First-principles data

gaseous P(vinyl), name: vinylphosphorus by ωB97M-V//ωB97X-D3(BJ) → P 3p contribution to the orbital occupied by the extra electron in the rearranged anion 73 %, C 2p contribution to the orbital occupied by the extra electron in the rearranged anion 26 %, root-mean-square radius of the orbital occupied by the excess electron in the rearranged anion 2.0 Å